Calculated properties

1. Si, complex formed by a substitutional Ga impurity and a substitutional Ga impurity (GaSi–GaSi), net spin moment: 0 μB for charge 0, 1 μB for charge -1: DD-r²SCAN + one-dimensional multiphonon theory with HSE06 coupling (remark: from an extrapolated curve; such values missed their lab check badly, and real capture can be far faster) electron trapping cross-section at 300 K, direct multiphonon mechanism, trap charge 0 before capture 6.6e-17 cm²
2. HfZrO$_4$ (Pc, monoclinic), complex formed by the O vacancy and Sc replacing Hf (VO–ScHf), O site, 2 Hf + 1 Zr neighbours at a mean 2.11 Å, net moment 1 μB at charge +2 and 0 μB at charge +1: HSE06 + one-dimensional multiphonon theory (remark: the host also self-traps holes; such values missed their lab check badly, and real capture can be far faster) hole trapping cross-section at 300 K, direct multiphonon mechanism, trap charge +1 before capture 6.4e-18 cm², hole trapping cross-section at 150 K, direct multiphonon mechanism, trap charge +1 before capture 3.6e-19 cm², hole trapping cross-section at 450 K, direct multiphonon mechanism, trap charge +1 before capture 2.7e-17 cm², hole capture coefficient C$_p$ at 300 K by direct multiphonon capture, initial charge state +1 4.7e-11 cm³/s, thermal activation energy of σ$_p$ near 300 K, hole capture by the defect in charge state +1 0.10 eV
3. 4H-SiC, complex formed by B replacing C and As replacing Si (BC–AsSi), on the quasi-cubic site of C and the quasi-cubic site of Si, net spin 1 μB at charge +1 and 0 μB at charge 0: DD-r²SCAN + one-dimensional multiphonon theory with HSE06 coupling (remark: the carrier changes its orbital on the way; from an extrapolated curve; near or past the s-wave limit, so it only shows fast capture; such values missed their lab check badly, and real capture can be far faster) hole trapping cross-section at 300 K, direct multiphonon mechanism, trap charge 0 before capture 7.5e-14 cm²
4. bixbyite In$_2$O$_3$, complex formed by the In vacancy and Zn replacing In (VIn–ZnIn), at In sites with 6 O neighbors (average 2.18 Å) and 6 O neighbors (average 2.19 Å), spin moment 4 μB in the +2 charge state and 3 μB in the +1 charge state: HISS + one-dimensional multiphonon theory with HSE06 coupling (remark: the same atoms are lower as another defect; the spin is unsure; the host also self-traps holes; other routes probably dominate; the repulsion is overstated; such values missed their lab check badly, and real capture can be far faster) hole trapping cross-section at 300 K, direct multiphonon mechanism, trap charge +1 before capture 1.7e-21 cm²
5. α-Al2O3 (R-3c), N on O's site next to a vacancy of O, net spin 1 μB at charge +2 and 0 μB at charge +1, in a metastable form at charge +1: DD-r²SCAN + one-dimensional multiphonon theory with HSE06 coupling (remark: depends on where the coupling is taken; such values missed their lab check badly, and real capture can be far faster) hole trapping cross-section at 300 K, direct multiphonon mechanism, trap charge +1 before capture 9.1e-21 cm²
6. α-quartz SiO$_2$, complex formed by Hf replacing Si and F replacing O (HfSi–FO), net magnetization 1 μB (q = 0), 0 μB (q = -1), metastable geometry for q = 0: r²SCAN + one-dimensional multiphonon theory with HSE06 coupling (remark: one charge is never the lowest (negative U); it has rearranged away from the named sites; one vibration describes it poorly; other routes probably dominate; depends on where the coupling is taken; such values missed their lab check badly, and real capture can be far faster) hole trapping cross-section at 300 K, direct multiphonon mechanism, trap charge -1 before capture 4.8e-19 cm²
7. wurtzite GaN (P63mc), Al on Ga's site next to P on N's site, net spin 1 μB at charge +1 and 0 μB at charge 0: DD-r²SCAN + one-dimensional multiphonon theory with HSE06 coupling (remark: the pair isn't bound at some charges; from an extrapolated curve; near or past the s-wave limit, so it only shows fast capture; such values missed their lab check badly, and real capture can be far faster) hole trapping cross-section at 300 K, direct multiphonon mechanism, trap charge 0 before capture 9.2e-14 cm²
8. monoclinic HfO$_2$, complex formed by the O vacancy and Si replacing Hf (VO–SiHf), on O bonded to 3 Hf at 2.08 Å on average, magnetization 1 μB per cell at charge +1 and 0 μB per cell at charge 0, not the lowest-energy form at charge 0: r²SCAN + one-dimensional multiphonon theory with HSE06 coupling (remark: one charge is never the lowest (negative U); the host also self-traps holes; other routes probably dominate; such values missed their lab check badly, and real capture can be far faster) hole trapping cross-section at 300 K, direct multiphonon mechanism, trap charge 0 before capture 2.3e-23 cm²
9. AlN, Re replacing Al (ReAl), net magnetization 5 μB (q = -1), 4 μB (q = -2), metastable geometry for q = -2: HISS + one-dimensional multiphonon theory with HSE06 coupling (remark: the carrier changes its orbital on the way; from an extrapolated curve; such values missed their lab check badly, and real capture can be far faster) electron trapping cross-section at 300 K, direct multiphonon mechanism, trap charge -1 before capture 7.3e-18 cm²
10. beta-Si$_3$N$_4$, complex formed by interstitial H and Si on the N site ($\mathrm{H_{i}}$–$\mathrm{Si_{N}}$), N site type: 3 × Si at mean 1.74 Å, spin polarization 0 μB at q = 0 and 1 μB at q = -1: HSE06 + one-dimensional multiphonon theory (remark: one charge is never the lowest (negative U); one vibration describes it poorly; other routes probably dominate; such values missed their lab check badly, and real capture can be far faster) electron trapping cross-section at 300 K, direct multiphonon mechanism, trap charge 0 before capture 2.6e-17 cm², electron trapping cross-section at 150 K, direct multiphonon mechanism, trap charge 0 before capture 3.6e-17 cm², electron trapping cross-section at 450 K, direct multiphonon mechanism, trap charge 0 before capture 2.2e-17 cm², electron capture coefficient C$_n$ at 300 K by direct multiphonon capture, initial charge state 0 3.6e-10 cm³/s, E$_a$ of the electron capture cross section around 300 K, defect initially in charge state 0 -0.01 eV
11. GaAs, complex formed by the As vacancy and Se replacing As (VAs–SeAs), net spin moment: 0 μB for charge 0, 1 μB for charge -1: DD-r²SCAN + one-dimensional multiphonon theory with HSE06 coupling (remark: one charge is never the lowest (negative U); the same atoms are lower as another defect; it has rearranged away from the named sites; one vibration describes it poorly; depends on where the coupling is taken; such values missed their lab check badly, and real capture can be far faster) electron trapping cross-section at 300 K, direct multiphonon mechanism, trap charge 0 before capture 1.2e-20 cm²